Computed values

With GGA-PBEsol, we obtain for La2Co3 (space group Cmce) (+0.8% uniaxial strain along [001]) a magnetic moment of 0.3 μB/atom.